According to DFT (r2SCAN), CuSc₂Si₂ (P4/mbm) has a mass density of 4.209 g/cm^3, an average nearest-neighbor distance of 2.529 Å, a lattice parameter a of 6.351 Å, a lattice constant c of 4.102 Å and an average nearest-neighbor distance at the 4-coordinate Cu site of 2.481 Å.
At the BLYP level, CrTi₄ (I4/m) (ε_biax = -3% in the (001) plane) shows an electronic DOS in a window of about ±0.2 eV centered on the Fermi energy of 1.533 states/eV per atom, an E(ε) − E(0) of 18.89 meV atom⁻¹ and an avg. in-plane stress (+ = tension) of -6.154 GPa.
At the DD-r2SCANH level, Li₃Cs₂H₅ (C2/m) shows a calculated direct band gap of 5.432 eV.
At the PET-OMAD-S (machine-learned potential) level, Sn₂Si₃Ge₅ (R3m) (+1.5% [0001]/[11̄00] shear strain) (remark: without LO-TO splitting) shows an ω_max(Γ) of 378 cm⁻¹.
At the PET-OMat-S (machine-learned potential) level, LuBa₂PO₆ (Fm3̄m) (remark: without LO-TO splitting) shows an ω_max(Γ) of 716 cm⁻¹.
According to hybrid DFT (HSE06), Mg₂SrH₆ (P3̄1m) (ε_biax = -0.75% in the (112̄0) plane) (remark: without LO-TO splitting) has an ω_max(Γ) of 1354 cm⁻¹.
At the SevenNet-l3i5 (machine-learned potential) level, Pt₅Ti (Cmmm) shows a lowest ω_opt(Γ) (< 0 if imaginary) of 79.20 cm⁻¹.
According to r2SCANh, BiNaK₂ (P6₃/mmc) (ε_biax = -3% in the (0001) plane) has a calculated energy band gap of 0.70 eV.
At the DFT (PBEsol) level, Ca₂RbKAsSb (P4mm) shows a polycrystalline shear modulus in the Voigt-Reuss-Hill approximation of 9.88 GPa, a Hill-averaged Young's modulus of 25.64 GPa, an elastic constant C11 of 43.23 GPa, an elastic constant C12 of 4.43 GPa and an elastic constant C13 of 15.28 GPa.
According to DFT (r2SCAN), L10 IrV (P4/mmm) has a formation energy from the elements of -0.55 eV per atom.
According to GW (G₀W₀@r2SCAN), Cd₅MgS₄Se₂ (Cm) has a calculated energy band gap of 2.35 eV.
According to DFT (r2SCAN), CdZnBe₄Se₆ (P1) has a volume per atom of 19.7 Å3/atom.
At the DFT (PBEsol) level, SnGe₄C (I4̄m2) shows a calculated energy band gap of 0.00 eV.
According to r2SCAN+D3(BJ), PN2F5 (P1) (remark: doubtful) has a formation energy from the elements of -2.10 eV per atom.
At the MACE-MPA-0 (machine-learned potential) level, AlNb₄C₂As (P6̄m2) shows a bulk modulus K of 171 GPa.
According to DFT (PBEsol), Li₄OI₂ (I4/mmm) has a static dielectric constant of 11.0.
At the vdW-DF2 level, ZnLi₂SiS₄ (I4̄2m) shows an electron band mass of 0.27 m₀.
At the hybrid DFT (HSE06) level, K2Li2TiSe4 (C222) (+1.5% shear strain between [100] and [001]) shows a calculated energy band gap of 2.70 eV.
According to hybrid DFT (HSE06), InKCl₃ (R3) (ε_biax = +1% in the (0001) plane) has a calculated direct band gap of 3.400 eV.
At the hybrid DFT (HSE06) level, In₄Au₂Ni (R3̄m) shows a lowest ω_opt(Γ) (< 0 if imaginary) of 55.92 cm⁻¹.
At the DFT (r2SCAN) level, Fe₃Co₂ (C2/m) (ε_biax = -2.4% in the (001) plane) (remark: without LO-TO splitting) shows an ω_max(Γ) of 328 cm⁻¹.
At the PET-OMAD-S+D3(BJ) (machine-learned potential) level, MgCdSTe (Pmm2) (ε_biax = -2.25% in the (100) plane) shows an E(ε) − E(0) of 6.300 meV atom⁻¹ and an avg. in-plane stress (+ = tension) of -1.704 GPa.
According to hybrid DFT (HSE06), Ti₂Sc₂SiGe (Imma) has a bulk modulus K of 110 GPa.
According to DFT (PBEsol), VSe (P6₃/mmc) (uniaxial [0001] strain of +2%) (remark: not the ground state; without LO-TO splitting) has an ω_max(Γ) of 252 cm⁻¹.
According to MACE-MPA-0 (machine-learned potential), Ba3BeN2Se (P4/mmm) (remark: without LO-TO splitting) has an ω_max(Γ) of 1166 cm⁻¹.
According to hybrid DFT (HSE06), PtGdZnGe₂ (I4̄m2) (using the MgGdPtGe₂ cell parameters) has a calculated energy band gap of 0.00 eV.
According to HSE03, Ti₅Mg (P6̄m2) (P = 10 GPa) (remark: without LO-TO splitting) has an ω_max(Γ) of 326 cm⁻¹.
At the AM05 level, Al₂GaFe₃ (P4/mmm) (biaxially strained by -3.6% in the (001) plane, cell otherwise fixed) shows an electronic DOS in a window of about ±0.2 eV centered on the Fermi energy of 1.039 states/eV per atom, a spin polarisation near the Fermi level of -65.66 %, a highest spin moment of any atom of 0.721 Bohr magnetons, an E(ε) − E(0) of 38.58 meV atom⁻¹ and an avg. in-plane stress (+ = tension) of -18.69 GPa.
At the DFT (PBEsol) level, Cu2HgGeS2Te2 (C2) (+2% biaxial strain in the (010) plane) shows a volume per atom of 23.7 Å3/atom.
According to hybrid DFT (HSE06), Ti3MoGa2 (P2/m) has an electronic DOS in a window of about ±0.4 eV centered on the Fermi energy of 0.326 states/eV per atom.
According to DFT (PBEsol), SnZnAu₂S₃Te (Cm) has an electronic DOS in a window of about ±0.2 eV centered on the Fermi energy of 0.200 states/eV per atom.
According to DFT (r2SCAN), Ta₃B₄ (Immm) has a λ_e-ph of 0.366 and a mean free path l_e of conduction electrons at 300 K of 11.72 nm.